DFT results

ωB97X-D3(BJ) run on gaseous Zr(OMe)4(SMe2), name: (dimethyl sulfide)tetramethoxozirconium finished: Hirshfeld charge q(Zr) = 0.74 e, algebraically smallest sum of Hirshfeld atomic charges over one CH₃O ligand = -0.25 e, maximum Hirshfeld charge among the OMe ligands = -0.23 e, dimethyl sulfide ligand Hirshfeld charge = 0.21 e